DFT results

the reaction cyclo[CH(O)CHCHCHCHCH]* + O* → cyclo[CCHCHCH(O)CHCH]* + OH* on Mo(110); harmonic transition-state theory on r2SCAN+rVV10//rev-vdW-DF2 (remark: the same calculation in rev-vdW-DF2 missed its lab check on barriers); log10 of the forward rate constant in s⁻¹ (200 °C, per site at unit coverages) -5.3; log10 of the forward rate constant in s⁻¹ (300 °C, per site at unit coverages) -2.1; log10 of the forward rate constant in s⁻¹ (400 °C, per site at unit coverages) 0.1; log10 of the backward rate constant in s⁻¹ (300 °C, per site at unit coverages) 8.0
surface reaction HCN(a) → CN(a) + H(a) on the N termination of ε-TaN(10-11); optB88-vdW//rev-vdW-DF2 (remark: not checked against measurements); reaction energy (each species adsorbed separately) -0.06 eV
an N vacancy near the interface of Si2N2O on Si(001), 0.4 Å into the amorphous Si2N2O from interface 1, total charge +2, reaction: H in the N vacancy → the vacancy + H on a nearby anion; r2SCAN (remark: one path at one site in one model; only H's modes are counted; not checked against measurements); zero-point correction to the forward barrier (with hydrogen) -0.084 eV; zero-point correction to the forward barrier (with deuterium) -0.059 eV; zero-point correction to the reverse barrier (with hydrogen) -0.164 eV; zero-point correction to the reverse barrier (with deuterium) -0.116 eV; zero-point correction to the reaction energy (with hydrogen) 0.081 eV; zero-point correction to the reaction energy (with deuterium) 0.057 eV
Ag–Re pair (neutral atoms, isolated), lowest electronic state found, spin-unrestricted; scalar-relativistic r2SCAN; expectation value of S² (0.4 Å apart) 6.01; expectation value of S² (0.45 Å apart) 2.10; expectation value of S² (0.5 Å apart) 2.02; expectation value of S² (0.6 Å apart) 6.01; expectation value of S² (0.7 Å apart) 2.02; expectation value of S² (0.8 Å apart) 2.03